Calculated properties

AlCoFe4Si4 [R3m] / r²SCAN / density: 6.78 g/cm³ / energy above competing phases: 27 meV/atom / cohesive energy: 4.88 eV/atom / states at Fermi level: 0.27 per eV per atom